According to r2SCAN+rVV10, N2 adsorbed on bare TiN(100) (coverage 0.86 per nm², intact) (remark: the program warned about an electronic state) has a shortest N-Ti bond length between adsorbate and surface of 2.17 Å and a largest change in N-N bond length on adsorption of 0.015 Å.